r²SCAN gives Mg$_{3}$Mn$_{2}$Al$_{18}$ in No. 227 a modulus of rigidity (G) of 48.3 GPa, a Young's modulus of 121 GPa, a Poisson's ratio of 0.25, a density of 2.98 g/cm^3, a B of 82.0 GPa and a universal anisotropy index A^U of 0.03.
r²SCAN gives LaRhCuP2 in I-4m2 a Bader volume averaged over La sites of 19.8 Å3, a Bader volume averaged over Rh sites of 17.0 Å3, a Bader volume averaged over Cu sites of 11.7 Å3 and a Bader volume averaged over P sites of 17.3 Å3.